{"formula": "HfZrTiS6", "sg": "No. 8", "xc": "mBEEF", "remark": "doubtful", "effective mass of electrons [mₑ]": 0.84}
{"formula": "Ag2ZnAlTe4", "sg": "No. 39", "xc": "r²SCAN+SOC", "remark": "doubtful: it includes the strain energy of another functional's geometry", "E_f [eV/atom]": -0.32}
{"formula": "GeCSi6", "sg": "Cmm2", "xc": "r²SCAN", "E_f [eV/atom]": 0.28}
{"formula": "GaAlPAs", "sg": "No. 25", "case": "-3% biaxial strain in the (001) plane, other dimensions held", "xc": "sX-LDA", "computed bandgap energy [eV]": 1.31}
{"formula": "Cu2CrSiSe4", "sg": "No. 121", "xc": "HSE", "magnetization M [μB/atom]": 0.50}
{"formula": "Mg5NiIn", "sg": "No. 123", "case": "-1.5% biaxial strain in the (001) plane", "xc": "HSE", "computed bandgap energy [eV]": 0.00}
{"formula": "Ga2SeTe2", "sg": "Imm2", "case": "+0.75% uniaxial strain along [100]", "xc": "HSE", "lattice parameter along the a axis [angstrom]": 4.179, "unit-cell parameter b [angstrom]": 12.21, "lattice constant c [angstrom]": 5.974, "ρ [g/cm3]": 5.161, "avg. NN distance rNN [angstrom]": 2.473, "minimum first-shell coordination distance d_min of Te [angstrom]": 2.649}
{"formula": "ZrRuCo4", "sg": "No. 216", "case": "+1% biaxial strain in the (001) plane", "xc": "GGA-PBEsol", "magnetization M [μB/atom]": 1.06}
{"formula": "In3GaAsSb3", "sg": "No. 160", "case": "-0.8% biaxial strain in the (10-10) plane", "xc": "PET-OMat-S (machine-learned potential)", "atomic volume [Å³ per atom]": 32.9}
{"formula": "MgVO2", "sg": "C2/m", "xc": "HSE", "computed bandgap energy [eV]": 2.85}
{"formula": "Ga4NAs2Sb", "sg": "No. 160", "xc": "MACE-MPA-0 (machine-learned potential)", "frequency of the lowest Γ-point optical mode (negative values denote imaginary frequencies) [cm⁻¹]": 39.21}
{"formula": "Gd2Pd6In", "sg": "No. 164", "case": "-0.75% uniaxial strain along [0001]", "xc": "GGA-PBEsol", "average transverse strain [%]": 0.265}